S at the Σ11 (332)[1-10] symmetric tilt grain boundary in fcc Cu, one solute atom per 1.20 nm²
functional: RPBE
remark: only its sign in r2SCAN was checked against measurements
change in Griffith work of interfacial separation per solute atom (Rice-Wang, negative if embrittling), solute at the energetically preferred site on either fracture surface: -1.60 eV

Cl at the Σ9 (221)[1-10] symmetric tilt grain boundary in bcc Mo, one solute atom per 0.89 nm²
functional: RPBE
remark: only its sign in r2SCAN was checked against measurements
change in Griffith work of interfacial separation per solute atom (Rice-Wang, negative if embrittling), solute at the energetically preferred site on either fracture surface: -4.25 eV

Co at the [1-100](11-21) STGB in hcp Ru (tilt axis [1-100], boundary plane (11-21)), one solute atom per 0.84 nm²
functional: DFT (PBEsol)
remark: only its sign in r2SCAN was checked against measurements
change in Griffith work of interfacial separation per solute atom (Rice-Wang, negative if embrittling), solute at the energetically preferred site on either fracture surface: -0.29 eV